We ran PET-OMat-S (machine-learned potential) on a (001)-oriented surface of fcc Ru (9.4-Å-thick slab) and found that its surface energy is 3.01 J/m^2.
When a 2D sheet of SnCuO2 (space group P4mm) (number of layers: 4) is calculated with DFT-LDA, the cleavage energy is 0.25 J/m^2.
We ran MACE-MPA-0 (machine-learned potential) on a (11-20)-oriented surface of ScAlO3 (space group R3c) (10.2-Å-thick slab) and found that its surface energy is 1.42 J/m^2.
We ran MACE-MPA-0 (machine-learned potential) on a neutral N vacancy (next to 1 Ga and 3 In) in In3AlGa2N6 (space group P31m) (36-atom cell, from the pure elements) and found that its formation enthalpy is 0.99 eV.
We ran DFT-LDA on a (100)-oriented surface of matlockite (PbFCl) (4.0-Å-thick slab) and found that its surface energy is 0.35 J/m^2.
When In5GaAl4P4As6 (space group Pm) is calculated with DFT (PBEsol), the mean separation ⟨d⟩ between gallium and its 4 closest neighbors is 2.439 angstrom and the mean separation ⟨d⟩ between indium and its 4 closest neighbors is 2.572 angstrom.
We ran DFT (PBEsol) on Ta2VSi6 (space group C222) and found that its N(E) within ~0.2 eV of EF is 0.418 states/eV per atom.
We ran PET-OMAD-S (machine-learned potential) on a (100)-oriented surface of HfMoSi (space group Pnma) (3.5-Å-thick slab) and found that its surface energy is 2.80 J/m^2.